First-principles data

ωB97X-D3(BJ) gives gaseous NiI(NH2) (name: amidoiodonickel) a Hirshfeld charge on the Ni atom of 0.35 e, a Hirshfeld charge on the I atom of -0.27 e, a Hirshfeld charge on the amido ligand of -0.09 e, a Hirshfeld spin population on the Ni atom of 1.60, a Hirshfeld spin population on the I atom of 0.06 and a Hirshfeld spin population on the amido ligand of 0.34. ωB97X-D3(BJ) predicts that gaseous NiF2⁻ (doublet, anion of: nickel difluoride) has a Hirshfeld charge on the Ni atom of -0.10 e, a Hirshfeld charge on each F atom of -0.45 e, a Hirshfeld spin population on the Ni atom of 0.94 and a Hirshfeld spin population on each F atom of 0.03. ωB97X-D3(BJ) predicts that gaseous Ni(MeCp)(allyl) (name: (allyl)(methylcyclopentadienyl)nickel) has a Hirshfeld charge on the Ni atom of 0.10 e, a Hirshfeld charge on the methylcyclopentadienyl ligand of -0.07 e and a Hirshfeld charge on the allyl ligand of -0.03 e. ωB97X-D3(BJ) predicts that gaseous NiH2⁺ (doublet, rearranged, cation of: nickel dihydride) has a Hirshfeld charge on the Ni atom of 0.78 e, a Hirshfeld charge on each H atom of 0.11 e, a Hirshfeld spin population on the Ni atom of 0.98 and a Hirshfeld spin population on each H atom of 0.01. ωB97X-D3(BJ) predicts that gaseous NiO(OH)⁺ (quintet, cation of: hydroxooxonickel) (remark: a ground state's spin is unsure) has a Hirshfeld charge on the Ni atom of 0.77 e, a Hirshfeld charge on the lone O on the central Ni of 0.08 e, a Hirshfeld charge on the hydroxo ligand of 0.15 e, a Hirshfeld spin population on the Ni atom of 1.76, a Hirshfeld spin population on the lone O on the central Ni of 1.56 and a Hirshfeld spin population on the hydroxo ligand of 0.68.